Calculated properties

With r2SCAN, we obtain for an ordinary bond between two Si atoms with extra O close to where SiO2 meets the (001) face of silicon (interface model 2) (1.9 Å from interface 1 on the Si side) (remark: one site in one model; not checked against measurements) an energy of the passivation reaction with respect to free O2 molecules, for a Fermi level at the center of the Si bandgap (negative values exothermic) of -4.71 eV and a ΔE_pass for H2O → H2 passivation (exothermic < 0), EF at midgap of Si of -2.22 eV.